According to SevenNet-l3i5 (machine-learned potential), the point defect S<sub>Se</sub> (site 1 of 2) in Ti<sub>3</sub>Se<sub>2</sub>Te<sub>4</sub> (P3m1, trigonal) (1 in every 8 substituted) (remark: doubtful: it includes the strain energy of another functional's geometry) has a substitution energy of -0.3 eV.
According to DFT (r2SCAN), the (010) surface of TiPtSi2 (Pmn21) (5.5 Å film) (remark: doubtful: it includes the strain energy of another functional's geometry) has a surface energy of 1.7 J/m2.
At the DFT (PBEsol) level, β-CoAl shows a lattice constant a of 2.822 Å, a density of 6.345 g/cm³, a mean distance to the nearest neighbour of 2.444 Å and a shortest distance between two atoms of 2.444 Å. In experiments on CoAl (Pm-3m), a = 2.85 Å (CsCl type) and the density is 6.14 g/cm³ (B2, from lattice parameters).
According to r2SCAN+D3(BJ), the point defect P<sub>Se</sub> in KNaSe (F-43m, cubic) (1 in every 8 substituted) has a calculated widest gap near the Fermi level of 1.650 eV and a calculated gap between filled and empty levels of 0.000 eV.